Simulation summary

Within r2SCAN+rVV10, the band of the antisymmetric Mo-N stretch of N bonded to two C and Mo (mixed with the symmetric N-C stretch of CH3 bonded to N; rock of CH3 bonded to N; one mode per cell) at the reacting site after the step O-Mo(NMe2)3* → O-MoH(NMe2)2* + MeN=CH2 (earlier: Mo(NMe2)4 binds at O-H and loses NMe2 as HNMe2) on low-cristobalite SiO<sub>2</sub>(101) (single-silanol coverage: 4.9 nm⁻²) (cell area 1.6 nm²) (remark: not checked against measurements; the product may have lower forms) is found to have a surface-normal component of the infrared intensity per cell of 1.1 km/mol.
Within RPBE on r2SCAN geometries, Ru migration by the vacancy mechanism in NiAl [Pm-3m] (starting from Ru on Al's site and a vacancy of Al, whose lowest pair has Ru moved to Ni's site) (remark: not checked against measurements; a lower, disordered structure isn't counted; an upper bound; activation energies built on it missed their lab check) is found to have an E<sub>m</sub> (3D) of 2.06 eV and a highest saddle-point energy for solute jumps, relative to the most stable solute–vacancy pair of 1.14 eV.
Within HSE06 on r2SCAN+rVV10 geometries, HfO<sub>2</sub>:Be (Pca2₁, 3.12% cation-site substitution, 1.56% of O sites vacant for charge balance) ((111) epitaxial film, biaxial strain of -2%, alloy modelled by one Hf<sub>31</sub>BeO<sub>63</sub> SQS, spatially uniform switching by oxygen transit through the metal planes, via Pbcm) is found to have a theoretical electronic band gap (at the transition state) of 4.89 eV.
Within r2SCAN+rVV10//rev-vdW-DF2, the elementary step CoCl<sub>2</sub>* → CoCl* + Cl* on CoSi(100) (Co/Si termination) precovered with 8.5 Cl nm⁻² (surface cell area 1.17 nm²) (remark: the same calculation in rev-vdW-DF2 missed its lab check on clean surfaces' barriers; the surface itself rearranges; the energy of spin polarization is rev-vdW-DF2's; the layer rearranges into a higher form than its reference, and a lower one may exist; an adsorbed state may be short-lived; the barrier may be too high, as the path starts above the reactants' lowest state; the products may have a lower form, or attract; only an estimate, as no saddle converged; the slab's lower magnetic state isn't used; may be off by tenths of an eV, from the treatment of spin) is found to have an activation energy of the reverse reaction from the separately adsorbed products of 0.37 eV.
A C atom (bonded to 2 H, C and Ga; C-C 1.53 Å, C-Ga 1.99 Å) of intact adsorbed GaEt3 on bare monoclinic ZrO2(-111) (coverage 0.75 per nm²) was studied in HSE06 ΔSCF on r2SCAN+rVV10 geometries (remark: not checked against measurements), where its C 1s binding energy shift referenced to C bonded to 2 H, C and Ga in gaseous triethylgallium equals -1.30 eV.
The In<sub>Ga</sub>–Mg<sub>Ga</sub> pair in monoclinic gallium sesquioxide (charge +1, spin 1, on the Ga site with 6 O at a mean 2.00 Å and the Ga site with 6 O at a mean 2.00 Å, about C1 symmetry, nucleus: In with 6 O at 2.07 to 2.20 Å, part of the defect, 3.66 Å from the atom with the most spin) was studied in DD-PBE0 on HSE06 geometries, where its e²Qq/h of ¹¹⁵In equals 117 MHz and its N↑ − N↓ in the atom's Voronoi cell equals 0.000 electrons.
Within DFT (r2SCAN), Cr<sub>i</sub> in B-diniobium pentoxide (remark: a lower state may be missing) is found to have a Cr local moment for q = +5 (PAW sphere) of 1.06 μB, a Cr local moment for q = +4 (PAW sphere) of 1.84 μB, a Cr local moment for q = +3 (PAW sphere) of 2.52 μB, a Cr local moment for q = +2 (PAW sphere) of 2.40 μB and a Cr local moment for q = +1 (PAW sphere) of 2.26 μB.
The Si<sub>In</sub>–V<sub>In</sub> pair in CuAu-I ordered InGaAs<sub>2</sub> [P-4m2] (In and Ga in alternate (001) planes (the real alloy is mostly random), charge -1, Cs symmetry, local vibrational mode: the 2nd highest of 3) was studied in PBEsol at r2SCAN's lattice, where its harmonic vibrational frequency (64-site supercell, single k-point) equals 326 cm-1.